First-principles data

sigma-3 asymmetric tilt grain boundary (11-1)/(-1-15) with tilt axis [1-10] in fcc Rh / r2SCAN / minimum Rh–Rh separation: 2.49 angstrom